Calculations on ZrPbTl2S4 (#15) with HSE06 hybrid DFT yield a theoretical widest DOS gap near the Fermi level E_F of 1.490 eV and a theoretical energy gap between occupied and unoccupied states of 1.490 eV.

Calculations on V_{S}^0 in a sheet of ordered GaTe0.5S0.5 (48 atoms per supercell) with DFT (PBEsol) (remark: doubtful) yield an ionization potential (IP) of 4.8 eV.

Calculations on the (010) surface plane of VTi2WC4 (#12) (4.5 Å thick film) with HSEsol (remark: doubtful: it includes the strain energy of another functional's geometry) yield a surface energy per unit area of 3.8 J m⁻².

Calculations on the (110) surface plane of AlFeMnTi (#216) (8.2 Å thick film) with DFT (PBEsol) (remark: doubtful) yield a magnetization M of 0.7 Bohr magnetons per atom.